Relaxed structures from a DFT study of N on S's site at the perfect screw dislocation in ZnS (F-43m)

They can include metastable forms and reference structures, such as a clean host or a free molecule. Learned potentials proposed many of the starting structures, and made any amorphous part.

The defect in the dipole's cell (NS287Zn288, net moment 0.8 μB), relaxed in r2SCAN:
576
Lattice="20.1315 -18.6379 1.9058 19.5898 18.6379 -1.9058 0 0 15.2456" pbc="T T T"
Zn 13.943 9.676 -0.712
Zn 27.185 9.747 -0.731
S 13.942 12.006 -0.692
Zn 24.98 6.642 -0.628
S 24.979 8.975 -0.591
S 22.78 5.851 -0.52
Zn 18.363 6.574 -0.526
S 18.364 8.907 -0.549
Zn 20.56 9.703 -0.514
Zn 16.136 12.779 -0.474
S 20.553 12.036 -0.411
Zn 22.747 12.833 -0.438
S 16.108 15.103 -0.251
S 22.703 15.163 -0.219
Zn 18.287 15.906 -0.169
S 1.887 -0.383 0.145
Zn 4.065 0.427 0.206
Zn 37.171 0.358 0.212
Zn 25.158 -2.662 0.279
S 34.985 -0.444 0.272
Zn 11.924 -2.743 0.402
S 8.475 -0.348 0.405
S 4.025 2.751 0.44
S 29.662 -3.419 0.532
Zn 32.709 3.436 0.646
Zn 6.215 3.538 0.617
S 6.22 5.866 0.665
Zn 29.653 -5.754 0.762
Zn 30.487 0.39 0.774
S 30.49 2.709 0.814
S 32.704 5.782 0.794
Zn 8.428 6.613 0.884
Zn 10.629 9.719 0.938
Zn 28.299 6.601 1.036
Zn 9.797 -5.763 1.13
S 10.656 2.683 1.066
S 12.85 5.786 1.118
S 28.291 8.945 1.143
Zn 10.639 0.355 1.159
S 15.053 8.89 1.209
S 7.593 -6.552 1.312
Zn 12.866 3.448 1.271
Zn 26.109 3.545 1.308
S 26.085 5.875 1.267
Zn 15.054 6.558 1.274
Zn 23.868 9.737 1.33
S 9.812 -3.428 1.362
Zn 31.798 -2.712 1.418
S 19.474 5.814 1.39
Zn 21.671 6.612 1.386
S 21.67 8.945 1.389
Zn 17.251 9.675 1.351
S 17.246 12.005 1.431
S 23.862 12.071 1.45
S 28.329 -0.343 1.544
S 17.289 2.683 1.452
S 23.907 2.757 1.49
Zn 19.483 3.483 1.507
Zn 19.437 12.803 1.504
Zn 5.298 -2.665 1.629
S 15.133 -0.457 1.575
Zn 17.319 0.352 1.667
Zn 23.917 0.434 1.733
S 19.399 15.131 1.718
Zn 21.582 15.937 1.714
S 21.739 -0.383 1.761
S 19.666 -3.51 2.064
Zn 15.259 -2.764 2.078
Zn 21.852 -2.703 2.086
S 5.173 -0.358 2.095
S 38.316 -0.413 2.078
Zn 0.775 0.395 2.071
S 26.286 -3.448 2.226
Zn 33.852 0.31 2.238
S 17.524 -15.951 2.348
Zn 19.722 -15.158 2.311
S 17.518 -6.638 2.35
Zn 19.708 -5.838 2.29
S 13.088 -3.558 2.314
Zn 28.466 -2.624 2.313
Zn 7.342 0.45 2.314
S 19.732 -12.826 2.426
Zn 21.928 -12.03 2.439
S 21.936 -9.697 2.424
Zn 17.52 -8.97 2.449
S 24.131 -6.57 2.358
Zn 15.313 -12.089 2.536
Zn 24.133 -8.903 2.491
Zn 26.333 -5.783 2.469
S 31.691 -0.528 2.451
S 33.819 2.65 2.52
S 7.332 2.768 2.535
S 15.325 -9.754 2.583
Zn 13.108 -5.876 2.556
S 28.557 -9.691 2.676
S 30.762 -6.587 2.709
Zn 31.607 6.574 2.727
Zn 29.403 3.476 2.797
S 9.537 5.816 2.82
Zn 10.902 -8.921 2.872
Zn 9.536 3.481 2.927
S 29.403 5.813 2.92
S 11.735 8.914 2.875
S 10.904 -6.583 2.991
Zn 11.742 6.58 2.997
Zn 32.97 -5.88 3.12
Zn 13.946 9.652 3.105
Zn 27.189 9.736 3.075
S 13.95 11.976 3.133
Zn 6.474 -5.785 3.249
S 11.811 -0.52 3.218
S 13.972 2.654 3.21
S 27.2 2.765 3.219
S 16.163 5.783 3.199
Zn 24.981 6.637 3.185
S 24.981 8.971 3.22
S 32.972 -3.569 3.302
Zn 16.171 3.448 3.335
S 22.781 5.85 3.291
Zn 18.361 6.576 3.286
S 18.36 8.91 3.263
Zn 20.557 9.705 3.299
Zn 16.137 12.771 3.342
Zn 8.594 -2.621 3.421
Zn 13.986 0.312 3.431
S 20.601 2.719 3.426
Zn 22.795 3.52 3.39
S 20.547 12.038 3.401
Zn 22.742 12.834 3.375
S 6.425 -3.447 3.489
Zn 27.218 0.446 3.455
Zn 35.136 -2.763 3.584
S 18.444 -0.417 3.604
S 25.039 -0.359 3.643
Zn 20.628 0.391 3.643
S 16.115 15.092 3.571
S 22.698 15.164 3.595
Zn 18.289 15.904 3.647
Zn 18.554 -2.736 3.948
S 16.373 -3.544 4.003
S 22.972 -3.476 4.02
S 1.887 -0.381 3.956
Zn 4.065 0.428 4.018
Zn 37.207 0.357 4.018
Zn 25.162 -2.669 4.089
S 35.039 -0.461 4.066
S 20.849 -15.917 4.204
S 20.82 -6.603 4.208
Zn 23.014 -5.805 4.243
Zn 11.924 -2.745 4.213
S 8.473 -0.349 4.218
Zn 16.425 -15.195 4.292
Zn 23.041 -15.12 4.254
S 23.042 -12.79 4.347
Zn 18.623 -12.066 4.341
Zn 20.825 -8.935 4.324
Zn 16.409 -5.869 4.252
S 29.673 -3.436 4.323
S 4.022 2.751 4.252
S 16.428 -12.859 4.425
S 18.631 -9.732 4.352
S 25.246 -9.671 4.412
S 27.451 -6.562 4.403
Zn 6.213 3.536 4.428
Zn 25.24 -12.003 4.462
Zn 14.216 -8.983 4.502
S 14.219 -6.653 4.451
Zn 32.72 3.437 4.472
S 6.218 5.864 4.477
Zn 27.451 -8.897 4.556
Zn 29.654 -5.761 4.568
Zn 30.525 0.361 4.593
S 32.71 5.777 4.61
S 12.01 -9.725 4.748
S 30.507 2.684 4.688
Zn 8.427 6.61 4.696
Zn 10.626 9.717 4.751
Zn 9.796 -5.766 4.942
S 10.655 2.681 4.878
S 12.848 5.784 4.932
Zn 28.301 6.602 4.858
Zn 10.638 0.354 4.971
S 15.053 8.883 5.03
S 28.292 8.941 4.955
S 7.594 -6.561 5.122
Zn 12.864 3.447 5.083
Zn 26.096 3.533 5.137
S 26.09 5.862 5.078
Zn 15.053 6.552 5.089
Zn 23.869 9.734 5.141
S 9.811 -3.432 5.173
Zn 31.847 -2.72 5.185
S 19.474 5.814 5.2
Zn 21.672 6.61 5.198
S 21.67 8.943 5.199
Zn 17.249 9.672 5.166
S 17.293 2.684 5.263
S 23.902 2.747 5.302
Zn 19.489 3.483 5.319
S 17.243 12.002 5.25
S 23.862 12.068 5.26
Zn 19.433 12.802 5.319
Zn 5.294 -2.665 5.442
S 15.133 -0.457 5.387
S 28.353 -0.352 5.36
Zn 17.319 0.353 5.479
Zn 23.931 0.422 5.529
S 19.395 15.129 5.538
Zn 21.578 15.937 5.53
S 21.747 -0.384 5.568
S 19.666 -3.51 5.875
Zn 15.259 -2.764 5.89
Zn 21.853 -2.705 5.897
S 5.17 -0.358 5.909
S 38.325 -0.416 5.897
Zn 0.78 0.395 5.887
S 26.298 -3.449 6.033
Zn 33.871 0.273 6.017
Zn 19.74 -15.155 6.13
Zn 19.708 -5.839 6.101
S 13.088 -3.559 6.125
Zn 28.491 -2.633 6.108
Zn 7.34 0.449 6.127
S 17.549 -15.954 6.177
S 19.737 -12.823 6.24
S 21.937 -9.695 6.236
S 17.517 -6.638 6.162
S 24.132 -6.57 6.169
S 31.769 -0.618 6.176
Zn 36.009 3.433 6.209
Zn 15.321 -12.091 6.35
Zn 21.932 -12.028 6.252
Zn 17.521 -8.97 6.261
Zn 24.135 -8.902 6.302
Zn 26.335 -5.783 6.277
S 33.819 2.626 6.339
S 7.331 2.767 6.346
S 15.325 -9.756 6.395
Zn 13.107 -5.876 6.369
S 28.555 -9.694 6.489
S 30.758 -6.591 6.523
S 9.536 5.816 6.632
Zn 31.611 6.569 6.551
Zn 10.905 -8.926 6.684
Zn 9.535 3.481 6.738
Zn 29.404 3.466 6.674
S 29.405 5.807 6.738
S 11.733 8.916 6.69
S 10.905 -6.588 6.802
Zn 11.741 6.582 6.81
Zn 32.971 -5.904 6.939
Zn 13.944 9.652 6.926
Zn 27.191 9.73 6.89
S 11.81 -0.52 7.03
S 13.972 2.653 7.022
S 27.201 2.759 7.041
S 16.163 5.78 7.013
Zn 24.986 6.63 6.998
S 24.982 8.964 7.03
S 13.945 11.974 6.962
Zn 6.475 -5.791 7.059
S 32.981 -3.603 7.113
Zn 16.171 3.446 7.146
S 22.785 5.845 7.102
Zn 18.361 6.575 7.098
S 18.361 8.907 7.075
Zn 20.557 9.704 7.11
Zn 8.593 -2.623 7.232
Zn 13.986 0.311 7.243
Zn 27.214 0.442 7.246
S 20.607 2.718 7.239
Zn 22.805 3.514 7.21
S 20.549 12.036 7.212
Zn 16.131 12.771 7.16
Zn 22.743 12.833 7.185
S 6.425 -3.451 7.299
Zn 35.128 -2.771 7.406
S 18.448 -0.417 7.414
S 16.103 15.091 7.398
S 22.7 15.163 7.405
S 25.038 -0.365 7.451
Zn 20.634 0.39 7.45
Zn 18.277 15.903 7.465
S 16.374 -3.544 7.814
S 22.973 -3.478 7.83
Zn 18.554 -2.737 7.76
S 1.884 -0.382 7.775
Zn 4.062 0.427 7.833
Zn 37.203 0.356 7.833
Zn 25.166 -2.677 7.894
S 35.042 -0.466 7.879
S 20.851 -15.917 8.026
S 20.819 -6.604 8.019
Zn 11.923 -2.746 8.025
S 8.473 -0.35 8.03
Zn 23.042 -15.119 8.07
Zn 20.824 -8.937 8.136
Zn 16.408 -5.87 8.064
Zn 23.013 -5.807 8.054
S 29.658 -3.426 8.137
S 4.025 2.751 8.065
S 16.427 -12.865 8.239
S 23.042 -12.789 8.161
Zn 18.621 -12.069 8.154
S 18.629 -9.734 8.164
S 25.245 -9.671 8.225
S 27.448 -6.561 8.215
Zn 6.215 3.538 8.241
Zn 25.24 -12.002 8.275
Zn 14.216 -8.985 8.316
S 14.219 -6.655 8.263
Zn 32.733 3.414 8.306
S 6.219 5.867 8.289
Zn 27.451 -8.896 8.367
Zn 29.65 -5.754 8.377
S 32.707 5.77 8.429
Zn 8.427 6.615 8.508
S 12.011 -9.729 8.56
S 30.488 2.776 8.613
Zn 10.625 9.73 8.562
S 10.655 2.682 8.69
S 12.849 5.785 8.743
Zn 28.31 6.582 8.689
Zn 9.796 -5.769 8.752
Zn 10.637 0.354 8.782
S 15.054 8.884 8.847
S 28.294 8.931 8.769
S 7.595 -6.566 8.933
Zn 31.833 -2.714 8.945
Zn 30.335 0.544 8.856
Zn 12.865 3.447 8.895
S 26.092 5.859 8.893
Zn 15.054 6.553 8.903
Zn 23.87 9.733 8.949
S 9.811 -3.434 8.983
Zn 26.131 3.531 8.983
S 19.475 5.812 9.011
Zn 21.673 6.609 9.007
S 21.671 8.942 9.008
Zn 17.251 9.671 8.978
S 17.292 2.682 9.074
S 23.923 2.748 9.121
Zn 19.487 3.481 9.128
S 17.247 12 9.062
S 23.863 12.068 9.069
Zn 19.436 12.801 9.131
S 15.134 -0.458 9.197
S 28.252 -0.355 9.226
Zn 5.294 -2.665 9.252
Zn 17.32 0.351 9.288
Zn 23.933 0.424 9.338
S 19.397 15.128 9.348
Zn 21.579 15.936 9.34
S 21.748 -0.385 9.377
S 19.668 -3.511 9.687
Zn 15.259 -2.765 9.701
Zn 21.855 -2.706 9.707
S 5.171 -0.358 9.721
S 38.307 -0.418 9.723
Zn 0.766 0.391 9.704
S 26.289 -3.451 9.849
Zn 33.87 0.31 9.813
Zn 19.723 -15.159 9.948
Zn 19.708 -5.84 9.913
S 13.087 -3.56 9.937
Zn 28.482 -2.641 9.935
Zn 7.34 0.451 9.938
S 17.531 -15.957 10.007
S 21.935 -9.697 10.049
S 17.517 -6.64 9.973
S 24.128 -6.572 9.982
S 31.795 -0.649 9.992
Zn 35.944 3.42 10.035
S 19.732 -12.827 10.054
Zn 21.927 -12.03 10.065
Zn 17.519 -8.972 10.073
Zn 24.133 -8.904 10.114
Zn 26.33 -5.784 10.088
Zn 15.313 -12.095 10.163
S 15.324 -9.759 10.207
Zn 13.106 -5.878 10.18
S 33.755 2.626 10.21
S 7.332 2.769 10.158
S 28.555 -9.688 10.301
S 30.753 -6.575 10.337
S 9.538 5.82 10.443
Zn 31.598 6.572 10.372
Zn 10.903 -8.928 10.496
Zn 9.536 3.484 10.55
S 11.735 8.923 10.498
S 10.904 -6.589 10.613
S 29.4 5.812 10.582
Zn 11.742 6.587 10.62
Zn 13.943 9.666 10.736
Zn 27.187 9.74 10.693
Zn 32.962 -5.869 10.757
S 11.811 -0.52 10.84
S 13.973 2.653 10.833
Zn 29.513 3.459 10.8
S 16.165 5.779 10.824
Zn 24.984 6.634 10.81
S 24.981 8.969 10.839
S 13.944 11.992 10.771
Zn 6.475 -5.788 10.866
S 32.941 -3.566 10.946
S 27.229 2.782 10.895
S 22.783 5.846 10.911
Zn 18.363 6.573 10.908
S 18.364 8.906 10.886
Zn 20.56 9.702 10.92
Zn 8.595 -2.621 11.042
S 20.602 2.717 11.047
Zn 16.172 3.445 10.957
Zn 22.798 3.515 11.014
S 20.553 12.034 11.023
Zn 16.134 12.774 10.968
Zn 22.746 12.832 10.995
S 6.426 -3.449 11.108
Zn 13.987 0.311 11.053
Zn 27.162 0.477 11.125
Zn 35.096 -2.765 11.223
S 18.446 -0.419 11.224
S 16.103 15.097 11.201
S 22.703 15.162 11.215
S 25.009 -0.364 11.278
Zn 20.631 0.389 11.259
Zn 18.279 15.902 11.273
S 16.373 -3.545 11.625
S 22.97 -3.479 11.644
Zn 18.554 -2.738 11.57
S 1.884 -0.384 11.586
Zn 4.061 0.427 11.643
Zn 25.161 -2.674 11.711
S 34.985 -0.459 11.721
Zn 37.163 0.345 11.658
S 20.852 -15.921 11.835
S 20.817 -6.607 11.832
Zn 11.924 -2.744 11.836
S 8.474 -0.349 11.84
Zn 23.041 -15.12 11.881
Zn 20.82 -8.941 11.948
Zn 16.408 -5.871 11.875
Zn 23.012 -5.809 11.867
S 4.025 2.751 11.876
S 23.043 -12.789 11.972
Zn 18.608 -12.077 11.967
S 18.625 -9.74 11.976
S 25.247 -9.667 12.037
S 27.449 -6.551 12.028
S 29.637 -3.4 11.965
S 16.414 -12.875 12.052
Zn 25.24 -12 12.086
Zn 14.216 -8.987 12.128
S 14.219 -6.656 12.074
Zn 6.215 3.54 12.052
S 6.221 5.868 12.1
Zn 27.452 -8.888 12.179
Zn 29.65 -5.74 12.195
Zn 32.334 3.355 12.175
S 32.674 5.734 12.241
Zn 8.429 6.619 12.318
S 12.01 -9.724 12.372
N 30.455 2.809 12.381
Zn 10.631 9.735 12.371
S 10.656 2.683 12.501
Zn 28.298 6.637 12.489
Zn 9.797 -5.765 12.563
Zn 10.639 0.355 12.593
S 12.851 5.786 12.553
S 28.287 8.97 12.581
S 7.594 -6.557 12.741
Zn 30.269 0.952 12.715
Zn 12.866 3.449 12.705
S 26.086 5.875 12.705
Zn 15.055 6.556 12.712
S 15.057 8.887 12.652
S 9.812 -3.43 12.794
Zn 31.758 -2.636 12.783
Zn 26.094 3.54 12.797
S 19.476 5.812 12.822
Zn 21.673 6.609 12.818
S 21.672 8.942 12.82
Zn 17.254 9.672 12.787
Zn 23.871 9.735 12.76
S 17.291 2.682 12.885
S 23.896 2.752 12.932
Zn 19.487 3.481 12.938
S 17.25 12.002 12.869
S 23.864 12.07 12.881
Zn 19.44 12.8 12.94
S 15.135 -0.457 13.008
S 28.29 -0.286 13.046
Zn 5.297 -2.665 13.062
Zn 17.321 0.351 13.099
Zn 21.584 15.936 13.149
S 21.734 -0.387 13.192
Zn 23.911 0.43 13.162
S 19.402 15.127 13.154
S 19.664 -3.515 13.498
Zn 15.26 -2.764 13.512
Zn 21.85 -2.707 13.52
S 5.174 -0.358 13.53
S 38.305 -0.419 13.529
Zn 0.765 0.391 13.511
Zn 19.703 -5.844 13.724
S 13.089 -3.557 13.748
S 26.297 -3.43 13.665
Zn 33.819 0.335 13.667
Zn 7.342 0.451 13.748
S 17.533 -15.963 13.801
Zn 19.724 -15.161 13.751
S 17.514 -6.647 13.784
S 24.135 -6.565 13.794
Zn 28.477 -2.585 13.762
Zn 35.965 3.442 13.802
S 19.732 -12.828 13.863
Zn 21.927 -12.029 13.874
S 21.937 -9.696 13.859
Zn 17.509 -8.982 13.883
Zn 24.135 -8.899 13.925
Zn 26.336 -5.769 13.903
S 31.625 -0.452 13.874
S 33.761 2.665 13.923
Zn 15.278 -12.124 13.97
S 15.315 -9.777 14.017
Zn 13.109 -5.874 13.991
S 7.333 2.769 13.969
Zn 29.556 3.494 14.013
S 28.56 -9.683 14.111
S 30.76 -6.566 14.143
Zn 31.6 6.588 14.152
Zn 10.905 -8.918 14.306
S 9.539 5.82 14.253
S 11.737 8.923 14.306
S 10.905 -6.579 14.424
Zn 9.537 3.484 14.36
S 29.404 5.826 14.352
Zn 11.744 6.587 14.429
Zn 32.957 -5.816 14.547
S 13.973 2.654 14.644
S 16.165 5.78 14.634
Zn 6.476 -5.787 14.679
S 32.924 -3.491 14.727
S 11.812 -0.519 14.652
S 27.261 2.812 14.66
Zn 16.172 3.446 14.768
Zn 22.788 3.52 14.831
S 6.427 -3.448 14.921
Zn 8.596 -2.62 14.854
Zn 13.987 0.312 14.864
Zn 27.152 0.509 14.922
S 20.596 2.718 14.861
Zn 35.108 -2.749 15.018
S 18.443 -0.418 15.038
S 25.008 -0.352 15.09
Zn 20.627 0.39 15.077
S 16.373 -3.545 15.437
Zn 18.554 -2.738 15.382
S 22.97 -3.475 15.454
S 20.85 -15.921 15.642
S 20.819 -6.605 15.642
Zn 23.04 -15.12 15.69
Zn 16.409 -5.87 15.685
Zn 23.013 -5.805 15.678
S 23.042 -12.79 15.782
Zn 18.613 -12.07 15.773
S 18.627 -9.735 15.786
S 25.247 -9.668 15.847
Zn 20.822 -8.937 15.757
S 27.451 -6.554 15.838
S 16.417 -12.862 15.857
Zn 25.24 -12.001 15.897
Zn 14.218 -8.983 15.933
S 14.22 -6.653 15.884
Zn 27.452 -8.892 15.99
S 12.011 -9.713 16.183
